Crystal, Space group, System, Theory, Remark, Result
polonium dioxide, Fm-3m, -, SOGGA, -, lowest optical-branch frequency at the BZ center (negative for an imaginary mode) 140.2 cm⁻¹
MgZn4SeTe4, Imm2, -, r2SCAN, -, lowest optical-branch frequency at the BZ center (negative for an imaginary mode) 38.95 cm⁻¹; direction-averaged optical dielectric constant 6.947; long-wavelength index of refraction (isotropic average) 2.636
PtI2Br2, P2/m, -, rVV10, -, lowest optical-branch frequency at the BZ center (negative for an imaginary mode) 42.12 cm⁻¹
LaHTe2, P21/m, -, SevenNet-0 (machine-learned potential), doubtful: it relaxed to a cell whose proportions differ from the given one's by over 8%, lowest optical-branch frequency at the BZ center (negative for an imaginary mode) -65.85 cm⁻¹
beta-tungsten monoboride, -, +2.4% [010] uniaxial strain, HISS, -, lowest optical-branch frequency at the BZ center (negative for an imaginary mode) 147.3 cm⁻¹
HgGaSSe, R3m, -, r²SCAN+D3(BJ), -, lowest optical-branch frequency at the BZ center (negative for an imaginary mode) 10.70 cm⁻¹
SnSi3, R3m, -, r2SCAN, -, lowest optical-branch frequency at the BZ center (negative for an imaginary mode) 52.11 cm⁻¹
MgGa2GeN4, I-4, -, PET-MAD-S 1.6 (machine-learned potential), -, lowest optical-branch frequency at the BZ center (negative for an imaginary mode) 209.8 cm⁻¹
GeSi3C4, P-4m2, "+3% uniaxial strain along [001], other dimensions held", r2SCAN, -, lowest optical-branch frequency at the BZ center (negative for an imaginary mode) 209.3 cm⁻¹; direction-averaged optical dielectric constant 6.885; long-wavelength index of refraction (isotropic average) 2.624
oxygen, Cmcm, -, vdW-DF3-opt1, -, lowest optical-branch frequency at the BZ center (negative for an imaginary mode) 107.8 cm⁻¹
TaRu2Ag, I-4m2, -, PBEsol, -, lowest optical-branch frequency at the BZ center (negative for an imaginary mode) 64.65 cm⁻¹
MgScCuSn, F-43m, cell parameters taken from MgScPdSn, PBEsol, -, lowest optical-branch frequency at the BZ center (negative for an imaginary mode) 81.00 cm⁻¹; electron mean free path at room temperature 7.739 nm